Q: What does PBEsol give for BaLaCoO4 (I4mm)?
A: The DOS within ~0.2 eV of EF is 0.381 states/eV per atom, the spin polarization around the Fermi energy is -68.60 %, the Voigt–Reuss–Hill shear modulus is 57.60 GPa, the Young's modulus E in the Hill approximation is 148.8 GPa, the single-crystal elastic constant C11 is 226.3 GPa and the single-crystal elastic constant C12 is 116.2 GPa.

Q: What does AM05 give for InGaNBi (P3m1)?
A: The DOS within ~0.2 eV of EF is 0.271 states/eV per atom.

Task: estimate the r2SCAN result for V4Mo3W (Fmmm).
Answer: DOS within ~0.2 eV of EF 0.903 states/eV per atom

Q: What does optB88-vdW give for CaLa2SnO (P4/mmm)?
A: The DOS within ~0.2 eV of EF is 0.896 states/eV per atom.